Calculated properties

1. amorphous InGaZnO4 (a-InGaZnO4), In atom (bonded to 6 O; 2.60 Å from the defect) at an O vacancy holding two H (charge +2; as one H on metal and a hydroxyl; the missing O was bonded to 2 In, 1 Ga and 1 Zn; nearest metals In at 2.0 Å, Zn at 2.1 Å, Ga at 2.3 Å, In at 2.8 Å and Zn at 3.2 Å): LAK on r²SCAN geometries (remark: such values missed their lab check, which had only other elements; a learned potential made the glass) quadrupole coupling constant C_Q of ¹¹⁵In 187 MHz